DFT results

- C dangling bond (backed by three C, a C on a Si site of the top layer) with added NH2 near the interface of SiO2 on the polar faces of 4H-SiC (model 4), 1.1 Å into the 4H-SiC from interface 1, the Si face, (0001), of 4H-SiC against SiO2: HSE06 hybrid DFT (remark: one site in one model; one charge is only metastable; a lower structure may be missing; the defect moves or rebonds away from this site; a broken-symmetry spin state; its depth differs with its charge; this method missed its lab check) transition level above valence band of 4H-SiC (+2/+1) -0.55 eV
- a C dangling bond (backed by three Si) with added SH near the interface of Al2O3 on 4H-SiC(0001), 1.1 Å into the 4H-SiC from interface 2, the C face, (000-1), of 4H-SiC against Al2O3: r2SCAN meta-GGA (remark: one site in one model; the glass itself may hold the carrier; a lower structure may be missing; the passivant also bonds to other atoms; the passivant doesn't stay bonded at the defect; the defect moves or rebonds away from this site; a nearby site is lower; a lower state of another sort isn't counted; its depth differs with its charge; the same calculation in HSE06 missed its lab check) transition level above valence band of 4H-SiC (0/-1) 1.98 eV